Calculated properties

TASK run on oxygen interstitial close to the amorphous ZrO2/amorphous Al2O3 interface, amorphous ZrO2 layer, 3.2 Å away from interface 2, bonded to 2 oxygen when the charge is +2 and to 3 zirconium when it is -2 (remark: one site in one model; the glass itself may hold the carrier; the same calculation in HSE06 missed its lab check) finished: E_t − E_v (+1/0), a-ZrO2 = 0.09 eV